First-principles data

hydroxylated m-ZrO₂(001) with 7.5 bridging OH/nm², band of the symmetric Zr-O stretch of OH bonded to Hf and two Zr (one mode per cell) at the reacting site after the step O-H* + HfCl4 → O-HfCl3* + HCl, 1.1 nm² cell by PBEsol (remark: such values missed their lab check in r2SCAN+rVV10; the product may have lower forms; less sure, as it couples to atoms that were held) → harmonic frequency 395 1/cm